First-principles data

Q: What does HSE06 on r2SCAN geometries give for As-site C at the 30° Ga-core Shockley partial in GaAs [F-43m] (Burgers vector 1/6⟨112⟩, line along ⟨110⟩, glide plane (111), core structure: glide set, with its core atoms paired along the line, one defect per 16.0 Å of line) (remark: the same calculation in r2SCAN missed its lab check in Si; includes the potential of a charged line, which depends on the cell)?
A: The segregation energy from the bulk (charge state -1) to the dislocation core (charge state +1), Fermi level at mid-gap, sign chosen so that positive means attraction is 0.32 eV and the defect–dislocation interaction energy at defect charge q = -1, with attraction counted as positive is 0.16 eV.

Task: estimate the dielectric-dependent r2SCAN hybrid on r2SCAN geometries result for Ni_i at the 90° C-core Shockley partial in the basal plane of SiC [P6_3mc] (4H polytype, Burgers vector 1/3⟨1-100⟩, line along ⟨11-20⟩, glide plane (0001), core structure: glide set, with the double-period reconstruction, one defect per 12.3 Å of line) (remark: the same calculation in r2SCAN missed its lab check in Si).
Answer: defect–dislocation interaction energy at defect charge q = 0, with attraction counted as positive 2.55 eV

Task: estimate the RPBE on PBEsol geometries result for Au_Cu at the 1/2⟨110⟩ edge dislocation in Cu [Fm-3m] (Burgers vector 1/2⟨110⟩, line along ⟨112⟩, glide plane (111), one defect per 8.7 Å of line) (remark: the same calculation in r2SCAN missed its lab check).
Answer: defect–dislocation interaction energy, with attraction counted as positive 0.21 eV

Task: estimate the RPBE on PBEsol geometries result for Zr_Rh at the 1/2⟨110⟩ edge dislocation in Rh [Fm-3m] (Burgers vector 1/2⟨110⟩, line along ⟨112⟩, glide plane (111), one defect per 9.3 Å of line) (remark: the same calculation in r2SCAN missed its lab check in other metals).
Answer: defect–dislocation interaction energy, with attraction counted as positive 0.65 eV

Q: What does HSE06 on r2SCAN geometries give for interstitial N at the perfect screw dislocation in Si [Fd-3m] (Burgers vector 1/2⟨110⟩, line along ⟨110⟩, core structure: glide set, reconstructed with a double period, one defect per 15.4 Å of line) (remark: the same calculation in r2SCAN missed its lab check)?
A: The defect–dislocation binding energy at E_F = E_V + 0.22 eV, positive for attraction is 1.78 eV and the defect–dislocation binding energy at E_F = E_V + 0.95 eV, positive for attraction is 2.05 eV.

Task: estimate the r2SCAN on PBEsol geometries result for Zn on Mo's site at the 1/2⟨111⟩ 71° mixed dislocation in Mo [Im-3m] (Burgers vector 1/2⟨111⟩, line along ⟨111⟩, glide plane (110), one defect per 8.1 Å of line) (remark: this method missed its lab check in other metals).
Answer: defect–dislocation interaction energy, with attraction counted as positive 0.74 eV

Q: What does dielectric-dependent r2SCAN hybrid on r2SCAN geometries give for Al substituting for Ga at a c-type threading screw dislocation (TSD) in GaN [P6_3mc] (Burgers vector [0001], line along [0001], lowest core structure found, one defect per 10.4 Å of line) (remark: the same calculation in r2SCAN missed its lab check in Si)?
A: The defect–dislocation interaction energy at defect charge q = 0, with attraction counted as positive is 0.09 eV.

Task: estimate the GGA-PBEsol result for Ir_W at the 1/2⟨111⟩ edge dislocation in W [Im-3m] (Burgers vector 1/2⟨111⟩, line along ⟨112⟩, glide plane (110), one defect per 7.7 Å of line) (remark: the same calculation in r2SCAN missed its lab check).
Answer: defect–dislocation interaction energy, with attraction counted as positive 1.48 eV

Q: What does r²SCAN give for B on C's site at the Lomer edge dislocation in C [Fd-3m] (Burgers vector 1/2⟨110⟩, line along ⟨110⟩, glide plane (001), core structure: 5/7 ring, one defect per 10.1 Å of line) (remark: this method missed its lab check in Si; the crystal between the cell's cores is strongly sheared)?
A: The defect–dislocation binding energy at E_F = E_V + 0.05 eV, positive for attraction is 1.56 eV and the defect–dislocation binding energy at E_F = E_V + 3.5 eV, positive for attraction is 1.56 eV.

Q: What does HSE06 on r2SCAN geometries give for P_Ge at the perfect screw dislocation in Ge [Fd-3m] (Burgers vector 1/2⟨110⟩, line along ⟨110⟩, core structure: glide set, reconstructed with a double period, one defect per 16.1 Å of line) (remark: the same calculation in r2SCAN missed its lab check in Si; the clean core has a lower form, which was corrected for; an electronic state is unsure)?
A: The defect–dislocation binding energy at E_F = E_V + 0.17 eV, positive for attraction is 0.19 eV and the defect–dislocation binding energy at E_F = E_V + 0.42 eV, positive for attraction is 0.20 eV.

Q: What does GGA-PBEsol give for substitutional Mn on the Ti site at a prismatic ⟨a⟩ edge dislocation in Ti [P6_3/mmc] (Burgers vector 1/3⟨11-20⟩, line along [0001], glide plane (1-100), one defect per 9.2 Å of line) (remark: the same calculation in r2SCAN missed its lab check in other metals)?
A: The defect–dislocation interaction energy, with attraction counted as positive is 1.02 eV.

Q: What does HSE06 on r2SCAN geometries give for In-site C at the 30° P-core Shockley partial in InP [F-43m] (Burgers vector 1/6⟨112⟩, line along ⟨110⟩, glide plane (111), core structure: glide set, with its core atoms paired along the line, one defect per 16.7 Å of line) (remark: the same calculation in r2SCAN missed its lab check in Si)?
A: The segregation energy from the bulk (charge state +1) to the dislocation core (charge state 0), Fermi level at mid-gap, sign chosen so that positive means attraction is 0.92 eV, the defect–dislocation interaction energy at defect charge q = +1, with attraction counted as positive is 0.55 eV, the defect–dislocation interaction energy at defect charge q = 0, with attraction counted as positive is 1.31 eV and the defect–dislocation interaction energy at defect charge q = -1, with attraction counted as positive is 1.66 eV.

Task: estimate the RPBE result for Si solute substituting for Fe at the screw dislocation with Burgers vector 1/2⟨111⟩ in Fe [Im-3m] (Burgers vector 1/2⟨111⟩, line along ⟨111⟩, one defect per 7.4 Å of line) (remark: the same calculation in r2SCAN missed its lab check; functionals differ widely in iron; may be wrong, to judge by measurements).
Answer: defect–dislocation interaction energy, with attraction counted as positive 0.10 eV

Q: What does GGA-PBEsol give for substitutional Ge on the Ir site at the 1/2⟨110⟩ 60° dislocation in Ir [Fm-3m] (Burgers vector 1/2⟨110⟩, line along ⟨110⟩, glide plane (111), one defect per 8.1 Å of line) (remark: the same calculation in r2SCAN missed its lab check in other metals)?
A: The defect–dislocation interaction energy, with attraction counted as positive is 0.73 eV.